Computed values

formula & system & method & remark & result \\
\hline
hafnon (hafnium(IV) silicate) & nearest-neighbor F_O–F_O pair, +1 charge state, S = 1/2, symmetry close to C2 & DD-PBE0 on HSE06 geometries & this charge is never the stable one & total fluorine spin population 0.22 electrons; total hafnium spin population 0.01 electrons; total oxygen spin population 0.19 electrons; total silicon spin population 0.57 electrons \\
amorphous indium-zinc oxide (2:1 In:Zn) & O atom (bonded to 4 In; 2.90 Å from the defect) at an O vacancy holding one H (charge +1; as H on metal; the missing O was bonded to 3 In; nearest metals In at 2.0 Å, In at 2.3 Å, In at 3.4 Å, In at 3.6 Å and In at 3.8 Å) & LAK on r2SCAN geometries & such values missed their lab check; a learned potential made the glass & ¹⁷O QCC (C_Q) 2.73 MHz \\
amorphous In-Ga-Zn oxide (In:Ga:Zn = 1:3:6) & Zn atom (bonded to 4 O; 3.62 Å from the defect) at an O vacancy (charge +2; the missing O was bonded to 1 Ga and 3 Zn; nearest metals Zn at 2.0 Å, Zn at 2.5 Å, Zn at 2.8 Å, Zn at 2.8 Å and Ga at 3.0 Å) & HSE06 on r2SCAN geometries & such values missed their lab check; a learned potential made the glass; includes a lasting rearrangement of the glass & C_Q (e²qQ/h) of ⁶⁷Zn 16.1 MHz \\
low-cristobalite SiO2(101) (single-silanol coverage: 4.9 nm⁻²) & loss peak (mostly the O-H stretch of OH bonded to Si) in the infrared difference spectrum (after less before, reacting groups only, field normal to the surface, 20 cm-1 line width) of the step O-SiMe3* + ZrCp(NMe2)3 → O-Zr(C5H5)(NMe2)2* + SiMe3(NMe2) (earlier: SiMe3(NMe2) binds at O-H and loses NMe2 as HNMe2), cell area 1.6 nm² & r2SCAN+rVV10 & not checked against measurements; the product may have lower forms & integrated IR intensity of a single line as high as the loss peak, per cell 29 km/mol \\